Computed values

At the ωB97X-D3(BJ) level, the gas-phase reaction HfI4 + Si(OH)2(OSiH3)2 → Hf(OSi(OH)(OSiH3)2)I3 + HI (second reactant: a molecular model of a geminal silanol; surface modeled: silica) shows a H-I distance (new bond in the second product) of 1.61 Å and a H-I Mayer bond order (new bond in the second product) of 0.99. According to ωB97X-D3(BJ), the [HfI4···SiH3OH]‡ transition state on the gas-phase pathway to Hf(OSiH3)I3 + HI (singlet path; second reactant: a molecular model of a lone silanol, in its smallest model; surface modeled: silica) has a H-I distance (forming bond) of 1.74 Å and a H-I Mayer bond order (forming bond) of 0.72.